First-principles data

When NaSi19C18H15 [P1] is calculated with r2SCAN, the K_0 is 49 GPa.
We ran r2SCAN on SnAl2CdAs4 [I-4] and found that its atomic volume is 25.3 Å³ per atom.
We ran revTPSS on Os3Ru [P63/mmc] and found that its computed energy band gap is 0.00 eV.
When Sc2GeS4 [Pnma] is calculated with HSE06, the computed min. direct gap is 1.95 eV and the computed E_gap with SO coupling is 1.88 eV.